sodium bisulfide(11-20) surface [R3m, No. 160], thickness t = 15.5 Å / HSE06 / electron affinity (EA): 1.89 eV
V3C(010) surface [Cmcm, No. 63], thickness t = 12.6 Å / HSE06 (remark: doubtful: it includes the strain energy of another functional's geometry) / surface formation energy: 3.15 J/m2
Ag2TeS3 [Cc, No. 9] / HSE06 / formation energy per atom: -0.09 eV/atom
Ta4CuGa [P4/mcc] / r2SCAN / mean density of states in a window of roughly ±0.4 eV centred on E_F: 0.688 states/eV per atom
SrPdGa4 [Cmcm, No. 63] / PBEsol / mean density of states in a window of roughly ±0.4 eV centred on E_F: 0.344 states/eV per atom / VRH shear modulus G: 35.57 GPa / VRH Young's modulus: 90.77 GPa / highest Γ-point phonon frequency of the simulation cell: 232.0 cm^-1 / Poisson's ratio (Voigt–Reuss–Hill average): 0.276 / longitudinal wave velocity of the polycrystalline aggregate: 4.095 km/s
In3Al2SbAs4 [Cm, No. 8] / MACE-MPA-0+D3(BJ) (machine-learned potential) / atomic volume: 27.0 A^3/atom
NbCr2Se6 [C2/m, No. 12] / r²SCAN-L / mean density of states in a window of roughly ±0.2 eV centred on E_F: 0.372 states/eV per atom / spin polarization P close to the Fermi level: 48.39 % / maximum local spin moment: 2.784 μB
CaTl2O4 [Cmcm, No. 63], magnesium-for-calcium substitution, on 1 of 6 sublattice sites / PBEsol / substitution energy: 1.74 eV
FrCrN2 [Fd-3m, No. 227], tantalum-for-chromium substitution, on 1 of 8 sublattice sites / HSE06 / mean density of states in a window of roughly ±0.4 eV centred on E_F: 0.311 states/eV per atom
ScPd5S [P4/mmm], neutral S vacancy, 28-atom cell, from the pure elements / MS-B86bl (remark: doubtful: it includes the strain energy of another functional's geometry) / ΔE_f: 1.09 eV
Mg3CdO4 [Pmn21], Cu substituting for Cd, 1 in 4 / HSE06 (remark: doubtful: it includes the strain energy of another functional's geometry) / substitution energy: 1.34 eV
LaTi2Rh2 [I4/mmm, No. 139] / HSE06 / computed VBM–CBM gap: 0.00 eV
Co6GaAl5 [Cmmm, No. 65] / MACE-MPA-0 (machine-learned potential) / atomic volume: 11.6 A^3/atom
InGa6As7 [I-4m2, No. 119], germanium-for-arsenic substitution (site 4 of 4), on 1 of 35 sublattice sites / PBEsol / substitution energy: 1.06 eV
Pu2TaRh9 [P-3m1, No. 164] / LDA / mean density of states in a window of roughly ±0.4 eV centred on E_F: 2.579 states/eV per atom
Fe3Pt [P63/mmc], (0001) surface, 10.6 Å film / HSE06 (remark: doubtful: it includes the strain energy of another functional's geometry) / surface formation energy: 1.75 J/m2
Sn4Ge4SeSTe6 [Cm, No. 8] / rev-vdW-DF2 (remark: doubtful: the gap is so narrow that the bands may be inverted) / conduction-band effective mass: 0.18 mₑ
mercuric sulfide(100) surface [Pmn2_1, No. 31], thickness t = 3.8 Å / r2SCAN / mean distance to the closest neighbouring atom: 2.447 Å / slab thickness between the outermost nuclei: 2.308 Å / shortest interatomic distance d_min: 2.447 Å
Hf3VS2Se6 [Cm], sheet, 2 layers / rVV10 / net spin moment: 0.09 μ_B/atom
YRh2Pt [C2/m, No. 12] / r2SCAN / mean density of states in a window of roughly ±0.4 eV centred on E_F: 0.636 states/eV per atom
Tl2Au4S3 [Pmmn, No. 59], neutral thallium vacancy, 36-site supercell, all Δμ = 0 relative to the elemental phases / LDA (remark: doubtful: it includes the strain energy of another functional's geometry) / ΔE_f: 1.99 eV
Ca5ZnO6 [C2/m, No. 12] / PBEsol / computed maximum bandgap in the neighbourhood of the Fermi energy: 3.505 eV / computed highest occupied to lowest unoccupied eigenvalue gap: 3.505 eV
Co2NiCuAl4 [P4mm, No. 99], iridium-for-cobalt substitution (site 2 of 2), on 1 of 8 sublattice sites / PBEsol / mean density of states in a window of roughly ±0.4 eV centred on E_F: 0.384 states/eV per atom / spin polarization P close to the Fermi level: 2.38 % / M_tot per cell: 0.349 μB / maximum local spin moment: 0.198 μB
CaAgBi(10-10) surface [P6_3mc, No. 186], thickness t = 8.3 Å / r2SCAN / electron affinity (EA): 4.05 eV